Calculated properties

## C₄H₈BrNO₂ [P2₁2₁2₁]
r2SCAN+rVV10 results
first-neighbor distance r(H–N): 1.04 Å
first-neighbor distance r(C–H): 1.09 Å
first-neighbor distance r(C–O): 1.21 Å
first-neighbor distance r(H–Br): 2.26 Å

## KGdTe₂O₈ [Cmcm]
r2SCAN shifted to the HSE06 gap results
refractive index n_a at 589 nm: 1.98
refractive index n_b at 589 nm: 1.92
RI at 589 nm (along c): 1.93

## Tl₅PSe₄Cl₂ [Amm2]
r2SCAN+rVV10 results
Cl 3p PDOS per atom integrated over occupied states: 5.4
normalized first moment of the occupied Cl 3p projected density of states about the VBM: -2.67 eV

## Ce2C3 [I-43d]
r2SCAN results
C11: 222 GPa
C12: 72.0 GPa
C44: 74.2 GPa

## TiPdIn [P63/mmc]
r2SCAN results
formation energy: -0.5 eV/atom

## ScSnTe [P4/nmm]
r2SCAN+rVV10 results
wavelength of the reflectance dip: 630 nm
R_min at the reflectivity dip: 43 %

## ScInTeO₆ [P-31c]
r2SCAN results
Te 5s PDOS per atom integrated over occupied states: 0.7
normalized first moment of the occupied Te 5s projected density of states about the VBM: -9.05 eV
Te 5p PDOS per atom integrated over occupied states: 1.2
normalized first moment of the occupied Te 5p projected density of states about the VBM: -5.11 eV
O 2p PDOS per atom integrated over occupied states: 5.0
normalized first moment of the occupied O 2p projected density of states about the VBM: -2.15 eV

## C₁₅H₁₁FO [Cc]
r2SCAN+rVV10 shifted to the HSE06 gap results
refractive index at 589 nm at 9° to the c axis: 1.66
refractive index n_b at 589 nm: 1.99
RI at 589 nm (almost normal to the bc plane): 2.34

## LaAuSb₂ [I4/mmm]
r2SCAN+rVV10 results
Sb 5s PDOS per atom integrated over occupied states: 1.6
DOS-weighted average of E − E_F over occupied Sb 5s states: -9.30 eV
Sb 5p PDOS per atom integrated over occupied states: 3.5
DOS-weighted average of E − E_F over occupied Sb 5p states: -2.72 eV

## half-Heusler VCoSb
r2SCAN results
calculated density: 7.84 g/cc

## Rb₂CmNb₂O₇ [Cmcm]
r2SCAN results
Nb 4d PDOS per atom integrated over occupied states: 2.7
DOS-weighted average of E − E_F over occupied Nb 4d states: -6.49 eV
O 2p PDOS per atom integrated over occupied states: 4.9
DOS-weighted average of E − E_F over occupied O 2p states: -5.82 eV

## AgAu₂Sn₄ [R-3m]
r2SCAN results
C11: 96.9 GPa
C12: 70.8 GPa
C13: 57.0 GPa
C33: 109 GPa
C44: 17.9 GPa
C14: -3.9 GPa

## KF·2H₂O [Pmc2₁]
r2SCAN+rVV10 results
ΔE_hull: 0.0 meV/atom
cohesive energy: 3.66 eV/atom
calculated density: 1.75 g/cc
lab value: density = 1.671 g/cm³ (orthorhombic)

## Am3TaO7 [Cmcm]
r2SCAN results
μ_0M: 1.35 T

## Y₂TiIr₄Si₃ [P-4m2]
r2SCAN results
Y 4d PDOS per atom integrated over occupied states: 2.0
DOS-weighted average of E − E_F over occupied Y 4d states: -2.92 eV
Ti 3d PDOS per atom integrated over occupied states: 2.8
DOS-weighted average of E − E_F over occupied Ti 3d states: -2.48 eV
Ir 5d PDOS per atom integrated over occupied states: 8.1
DOS-weighted average of E − E_F over occupied Ir 5d states: -3.46 eV

## Ag4Cu6F19 [I23]
r2SCAN results
calculated minimum direct band gap: 0.19 eV

## Sr2MgRuO6 [R-3]
r2SCAN results
μ_0M: 0.19 T
electron spin polarisation at ε_F: 100 %

## Sc₅CP₂ [Pbam]
r2SCAN results
wavelength of the reflectance dip: 550 nm
R_min at the reflectivity dip: 28 %

## CuRhGeS4 [Imma]
r2SCAN results
Ge 4p PDOS per atom integrated over occupied states: 2.1
S 3p PDOS per atom integrated over occupied states: 4.5
normalized first moment of the occupied S 3p projected density of states about the VBM: -3.76 eV

## Bi24O33(AsO4)2 [P222]
HSE06 results
calculated E_g^SOC: 2.42 eV

## Sc₅Sb₂Te₂ [Cmce]
r2SCAN results
formation energy: -1.1 eV/atom

## L12 CoPd₃
r2SCAN results
mean Bader atomic volume of cobalt: 11.0 Å^3
mean Bader atomic volume of palladium: 15.3 Å^3

## HfZr₂N [Cmc2₁]
r2SCAN results
C11: 293 GPa
C12: 82.2 GPa
C13: 60.3 GPa
C22: 236 GPa
C23: 96.0 GPa
C33: 249 GPa

## La₂PdAg₂ [Amm2]
r2SCAN results
mean Bader atomic volume of lanthanum: 23.8 Å^3
mean Bader atomic volume of palladium: 24.6 Å^3
mean Bader atomic volume of silver: 27.1 Å^3

## ordered Ba₀.₅Sr₀.₅AuGa [P-3m1]
r2SCAN results
N(E_F): 0.81 per eV per atom

## Co₃Rh₂ [C2/m]
r2SCAN results
μ_0M: 1.48 T
electron spin polarisation at ε_F: -67 %

## C8H4BrN2OTl [P21/c]
r2SCAN+rVV10 results
mean Bader atomic volume of thallium: 30.3 Å^3
mean Bader atomic volume of carbon: 10.1 Å^3
mean Bader atomic volume of oxygen: 13.2 Å^3
mean Bader atomic volume of nitrogen: 17.6 Å^3
mean Bader atomic volume of hydrogen: 6.1 Å^3
mean Bader atomic volume of bromine: 34.1 Å^3

## KY(CO3)2 [C2/c]
r2SCAN results
C11: 97.6 GPa
C12: 91.8 GPa
C13: 31.7 GPa
C22: 141 GPa
C23: 14.1 GPa
C33: 81.8 GPa

## Cs₄Au₂O [C2/m]
r2SCAN shifted to the HSE06 gap results
calculated excess of the optical onset over the energy gap: 0.67 eV
direct absorption onset at α = 10 μm⁻¹: 2.84 eV
589 nm absorption coefficient due to k-conserving transitions: 0.30 per μm
ideal PCE at 0.5 μm absorber thickness (direct transitions only): 12.8 %

## Mg₄Pt₅Al [P4/mmm]
r2SCAN results
ρλ figure of merit along the worst transport axis: 15.0 ×10⁻¹⁶ Ω m²

## Sr₂CaSbN [P4/mmm]
r2SCAN+rVV10 results
in-plane electron effective mass m*_ab: 0.24 m_0
effective electron mass in the c direction: 0.21 m_0

## Mg3Au2In3 [P-62m]
r2SCAN results
ω_p: 6.95 eV
root mean square (RMS) electron velocity on the Fermi surface: 10.9 ×10⁵ m/s
ρ_0λ product: 11.6 ×10⁻¹⁶ Ω m²
smallest principal plasma frequency: 6.73 eV
ħω_p (max): 7.37 eV
figure of merit ρλ along the optimal transport axis: 10.4 ×10⁻¹⁶ Ω m²